DFT results

amorphous In-Ga-Zn oxide (In:Ga:Zn = 3:2:1), O atom (bonded to 3 In and 1 Ga; 3.23 Å from the defect) at interstitial H (charge +1; as a hydroxyl; nearest metals Ga at 2.4 Å, In at 2.6 Å, Ga at 2.7 Å, Ga at 2.7 Å and In at 3.2 Å) | r2SCAN (remark: not checked against measurements; a learned potential made the glass; without the cell's charged background, about 0.2 eV higher per unit of positive charge; with the core hole its sign may differ) | initial-state O 1s binding-energy shift (relative to its element's mean in the defect-free film): 0.08 eV | initial-state O 1s binding-energy shift (relative to the same atom without the defect): 0.28 eV